Calculated properties

We ran r2SCAN+rVV10 on O-deficient, Li-doped monoclinic ZrO2 (P21/c), 6.25% of cation sites holding Li and 4.69% of O sites empty for charge neutrality (fully relaxed, single Zr30Li2O61 SQS) and found that its average transverse effective charge Z*T of Li is 1.16 e, its average transverse effective charge Z*T of Zr is 5.20 e and its average transverse effective charge Z*T of O is -2.60 e.